## Ho2O3(100)/hexagonal GaN(11-20) heterojunction
r2SCAN+rVV10 with HSE06 band edges results
remark: 4f levels left out
barrier height for holes going from Ho2O3 to GaN: -0.996 eV
barrier height for electrons going from GaN to Ho2O3: 1.34 eV

## V2O5(001)/MoO3(100) heterojunction
r2SCAN+rVV10 with HSE06 band edges results
barrier height for holes going from V2O5 to MoO3: -0.292 eV
barrier height for electrons going from MoO3 to V2O5: -0.662 eV

## 4H SiC(10-10)/GdVO4(110) heterojunction
r2SCAN+rVV10 with HSE06 band edges results
remark: 4f levels left out
barrier height for holes going from SiC to GdVO4: 2.41 eV
barrier height for electrons going from GdVO4 to SiC: 1.09 eV

## GdScO3(100)/BaSrTi2O6(100) [perovskite (110)] heterojunction
r2SCAN+rVV10 with HSE06 band edges results
remark: 4f levels left out
barrier height for holes going from GdScO3 to BaSrTi2O6: -0.180 eV
barrier height for electrons going from BaSrTi2O6 to GdScO3: 2.80 eV

## LaOCl(001)/Ge(100) heterojunction
r2SCAN+rVV10 with HSE06 band edges results
barrier height for holes going from LaOCl to Ge: -2.46 eV
barrier height for electrons going from Ge to LaOCl: 2.47 eV

## NaF(100)/OsAl2(001) heterojunction, lattice match 2
r2SCAN+rVV10 with HSE06 band edges results
barrier height for holes going from NaF to OsAl2: -6.93 eV
barrier height for electrons going from OsAl2 to NaF: 0.876 eV

## YF3(101)/CaF2(111) heterojunction
r2SCAN+rVV10 with HSE06 band edges results
barrier height for holes going from YF3 to CaF2: -0.726 eV
barrier height for electrons going from CaF2 to YF3: 0.0950 eV

## Fm-3m LiBr(100) on Pm-3m CsBr(100)
r2SCAN+rVV10 with HSE06 band edges results
barrier height for holes going from LiBr to CsBr: -2.72 eV
barrier height for electrons going from CsBr to LiBr: -2.15 eV

## Li2S(110)/K3P(10-10) heterojunction
r2SCAN+rVV10 with HSE06 band edges results
barrier height for holes going from Li2S to K3P: -3.21 eV
barrier height for electrons going from K3P to Li2S: 0.246 eV

## BiOCl(001)/PbF4(001) heterojunction
r2SCAN+rVV10 with HSE06 band edges results
barrier height for holes going from BiOCl to PbF4: 3.01 eV
barrier height for electrons going from PbF4 to BiOCl: 2.62 eV

## CaAl4O7(100)/ZnSe(100) heterojunction
r2SCAN+rVV10 with HSE06 band edges results
barrier height for holes going from CaAl4O7 to ZnSe: -1.99 eV
barrier height for electrons going from ZnSe to CaAl4O7: 1.54 eV

## CuBr(110)/CsPbF3(110) heterojunction
r2SCAN+rVV10 with HSE06 band edges results
barrier height for holes going from CuBr to CsPbF3: -0.467 eV
barrier height for electrons going from CsPbF3 to CuBr: -1.04 eV

## Cmce Bi2TeO6(110) on R-3m MgAl2Se4(0001)
r2SCAN+rVV10 with HSE06 band edges results
barrier height for holes going from Bi2TeO6 to MgAl2Se4: -1.53 eV
barrier height for electrons going from MgAl2Se4 to Bi2TeO6: -0.523 eV

## Fm-3m BaO(100) on P21/c Ba2TiO4(001)
r2SCAN+rVV10 with HSE06 band edges results
barrier height for holes going from BaO to Ba2TiO4: 1.34 eV
barrier height for electrons going from Ba2TiO4 to BaO: -1.20 eV

## BaF2(110)/AgAlSe2(103) heterojunction, lattice match 3
r2SCAN+rVV10 with HSE06 band edges results
barrier height for holes going from BaF2 to AgAlSe2: -2.69 eV
barrier height for electrons going from AgAlSe2 to BaF2: 3.83 eV

## P42/n Ag4SiO4(101) on P21/c Ba2Bi2O5(10-1)
r2SCAN+rVV10 with HSE06 band edges results
barrier height for holes going from Ag4SiO4 to Ba2Bi2O5: 0.130 eV
barrier height for electrons going from Ba2Bi2O5 to Ag4SiO4: -0.801 eV

## rhombohedral Al2O3(0001)/MgCl2(0001) heterojunction
r2SCAN+rVV10 with HSE06 band edges results
barrier height for holes going from Al2O3 to MgCl2: 1.85 eV
barrier height for electrons going from MgCl2 to Al2O3: 3.04 eV

## KMgF3(110)/La2Hf2O7(110) heterojunction
r2SCAN+rVV10 with HSE06 band edges results
barrier height for holes going from KMgF3 to La2Hf2O7: -3.67 eV
barrier height for electrons going from La2Hf2O7 to KMgF3: 0.225 eV

## ZnSe(110)/AlP(110) heterojunction
r2SCAN+rVV10 with HSE06 band edges results
barrier height for holes going from ZnSe to AlP: 0.0346 eV
barrier height for electrons going from AlP to ZnSe: 0.111 eV

## RbHoSe2(10-14)/RbLuSe2(10-14) heterojunction
r2SCAN+rVV10 with HSE06 band edges results
remark: 4f levels left out
barrier height for holes going from RbHoSe2 to RbLuSe2: -0.0403 eV
barrier height for electrons going from RbLuSe2 to RbHoSe2: -0.131 eV

## PbF4(001)/CaPtF6(11-20) heterojunction
r2SCAN+rVV10 with HSE06 band edges results
barrier height for holes going from PbF4 to CaPtF6: -2.21 eV
barrier height for electrons going from CaPtF6 to PbF4: -3.10 eV

## tetragonal HfO2(101)/WS2(0001) heterojunction
r2SCAN+rVV10 with HSE06 band edges results
barrier height for holes going from HfO2 to WS2: -2.63 eV
barrier height for electrons going from WS2 to HfO2: 2.17 eV

## P3121 GeO2(10-11) on P2/c ScTaO4(010)
r2SCAN+rVV10 with HSE06 band edges results
barrier height for holes going from GeO2 to ScTaO4: -0.368 eV
barrier height for electrons going from ScTaO4 to GeO2: -0.729 eV

## MgSiN2(010)/ZnP2(001) heterojunction
r2SCAN+rVV10 with HSE06 band edges results
barrier height for holes going from MgSiN2 to ZnP2: -1.03 eV
barrier height for electrons going from ZnP2 to MgSiN2: 2.43 eV

## GeS(001)/InTaO4(010) heterojunction
r2SCAN+rVV10 with HSE06 band edges results
barrier height for holes going from GeS to InTaO4: 3.00 eV
barrier height for electrons going from InTaO4 to GeS: -0.669 eV

## MgS(100)/GaP(110) heterojunction
r2SCAN+rVV10 with HSE06 band edges results
barrier height for holes going from MgS to GaP: -1.45 eV
barrier height for electrons going from GaP to MgS: 0.175 eV

## LiCl(100)/MgS(100) heterojunction
r2SCAN+rVV10 with HSE06 band edges results
barrier height for holes going from LiCl to MgS: -2.49 eV
barrier height for electrons going from MgS to LiCl: 1.57 eV

## CeO2(110)/CuGaS2(110) heterojunction
r2SCAN+rVV10 with HSE06 band edges results
barrier height for holes going from CeO2 to CuGaS2: -2.20 eV
barrier height for electrons going from CuGaS2 to CeO2: -0.911 eV

## NaF(100)/NaErS2(10-11) heterojunction
r2SCAN+rVV10 with HSE06 band edges results
remark: 4f levels left out
barrier height for holes going from NaF to NaErS2: -3.51 eV
barrier height for electrons going from NaErS2 to NaF: 2.18 eV

## cubic CdS(110)/InS(010) heterojunction
r2SCAN+rVV10 with HSE06 band edges results
barrier height for holes going from CdS to InS: -0.748 eV
barrier height for electrons going from InS to CdS: -0.526 eV

## CuGaSe2(110)/AlGaAs2(100) [zincblende (110)] heterojunction
r2SCAN+rVV10 with HSE06 band edges results
barrier height for holes going from CuGaSe2 to AlGaAs2: -0.143 eV
barrier height for electrons going from AlGaAs2 to CuGaSe2: -0.529 eV

## F-43m CdTe(110) on I4/mmm Sr4P2O(001)
r2SCAN+rVV10 with HSE06 band edges results
barrier height for holes going from CdTe to Sr4P2O: -0.281 eV
barrier height for electrons going from Sr4P2O to CdTe: -0.896 eV